DFT results

compound & case & theory & remark & zinc 2p3/2 core-electron binding energy shift (ΔCEBE) from the same level in the substrate [eV] & initial-state contribution to the substrate-referenced zinc 2p3/2 binding-energy shift [eV] & final-state relaxation term in BE(Zn 2p3/2) − BE(substrate Zn 2p3/2) [eV] \\
\hline
bare wurtzite ZnO(10-10) surface & surface Zn atom (bonded to 3 O, and to F of the adsorbate; 0.1 Å above the adsorbate-free surface's top heavy atom; Zn-O 1.93 to 2.06 Å, Zn-adsorbate F 1.86 Å; one of 2 alike) beside reacted NF3 (split into FN (on O) and 2 × F (on Zn)), adsorbed at a surface density of 0.75 × 10¹⁴ per cm² & r²SCAN ΔSCF on r²SCAN+rVV10 geometries & its lab check passed, but had no case like this; other products may be lower & 0.21 & -0.08 & 0.29 \\